Computed values

| compound | space group | theory | remark | ΔE relative to R-3 [meV atom⁻¹] |
|---|---|---|---|---|
| BiLuBa2O6 | C2/m | sX-LDA | doubtful: it includes the strain energy of another functional's geometry | -0.06 |